| Crystal | Symmetry | Case | Theory | Remark | Result |
|---|---|---|---|---|---|
| rhombohedral BaNi9Sc2 | R-3m | - | GGA-PBEsol | - | lattice parameter a 4.900 Å; lattice parameter c 23.55 Å |
| triclinic S2Se2SnZr | P-1 | - | OFR2 | - | DOS near E_F (about ±0.4 eV) 0.184 states/eV per atom |
| monoclinic AsBiRu | P2_1/c | (010) surface, d_slab = 6.4 Å | r²SCAN | - | γ_surf 0.94 J/m² |
| Pd4W | - | slab model of the (001) surface, roughly 8 angstroms thick | rev-vdW-DF2 | - | theoretical electronic band gap 0.00 eV |
| monoclinic Ca5MnP4 | Cm | (010) surface, d_slab = 4.0 Å | GGA-PBEsol | not the ground state | electron affinity 2.40 eV |
| orthorhombic Al4AuPdY2 | Amm2 | neutral Y-on-Al antisite defect (Y_Al) (5-fold site), 32-atom supercell, referenced to the pure elements | AM05 | doubtful: it includes the strain energy of another functional's geometry | ΔE_f 1.43 eV |
| tetragonal PdZn3 | I4/mmm | (100) surface, d_slab = 3.8 Å | HSE | - | work function Φ 4.03 eV |
| trigonal MnNiSe2 | P-3m1 | (10-10) surface, d_slab = 12.6 Å | LDA | - | DOS near E_F (about ±0.2 eV) 0.541 states/eV per atom; degree of spin polarisation around E_F 27.38 %; max. atomic spin moment m_s 3.762 Bohr magnetons |
| hexagonal GePt2Sr | P6_3/mmc | - | MACE-MPA-0 (machine-learned potential) | - | B_0 80 GPa |
| tetragonal AgCa4Pd | P4/mcc | substitutional Zn on the Pd site (Zn_Pd), substituted fraction x = 1/4 | HSE | - | DOS near E_F (about ±0.4 eV) 0.583 states/eV per atom |
| rhombohedral Al5GaN5P | R3 | substitutional Ge on the Al site (Ge_Al) (site 1 of 3), substituted fraction x = 1/10 | DD-RSH-CAM | - | theoretical maximum gap around the Fermi energy 1.718 eV; theoretical HOMO-LUMO energy gap ΔE_HL 0.455 eV; total magnetic moment per cell 1 Bohr magnetons; max. atomic spin moment m_s 0.217 Bohr magnetons |
| monoclinic ordered In0.5Al0.5S | C2 | - | GGA-PBEsol | - | shear sound speed (polycrystalline) 1.557 km s⁻¹; Θ_D (elastic) 172.6 K |
| hexagonal Ba2Ga3Si | P-6m2 | (11-20) surface, d_slab = 6.5 Å | r²SCAN+SOC | doubtful: it includes the strain energy of another functional's geometry | γ_surf 0.80 J/m² |
| orthorhombic Mo3Nb2Si10 | Fmmm | (001) surface, d_slab = 11.4 Å | r²SCAN+SOC | - | theoretical electronic band gap 0.00 eV |
| rhombohedral C3OSc8Se3 | R-3m | substitutional P on the C site (P_C), substituted fraction x = 1/6 | r²SCAN+SOC | doubtful: it includes the strain energy of another functional's geometry | substitutional energy -0.76 eV |
| hexagonal CScSeY | P6_3mc | (11-20) surface, d_slab = 5.4 Å | r²SCAN | - | γ_surf 1.52 J/m² |
| Li5NBr2 | Immm | neutral Br-on-N antisite, 40-atom cell, from the pure elements | SevenNet-0+D3(BJ) (machine-learned potential) | - | ΔE_f 0.49 eV |
| monoclinic GaInN3Sc | C2 | - | AM05 | - | theoretical maximum gap around the Fermi energy 1.919 eV; theoretical HOMO-LUMO energy gap ΔE_HL 1.919 eV |
| tetragonal Al5Mn2Sc | I4/mmm | (100) surface, d_slab = 7.8 Å | GGA-PBEsol | - | work function Φ 4.34 eV |
| Ag2ClBr | Fmm2 | (100) surface, 16.8 Å film | N12-SX | - | theoretical smallest valence-to-conduction band gap at the same k-point 2.681 eV |
| monoclinic Al2Ga2PSb3 | Cm | (010) surface, d_slab = 8.4 Å | GGA-PBEsol | - | electron affinity 4.19 eV |
| tetragonal Co5Ta4 | I4/mmm | - | GGA-PBEsol | - | E_form -0.19 eV atom⁻¹ |
| Ga2Ni2Sr | - | slab model of the (101) surface, ~12 Å thick, indexed on the ordered crystal's axes, outermost Ga replaced by Al | HISS+SOC | - | DOS near E_F (about ±0.2 eV) 0.383 states/eV per atom |
| Na2LaYS4 | P2/m | - | PET-OMat-S (machine-learned potential) | - | E_form -1.86 eV atom⁻¹ |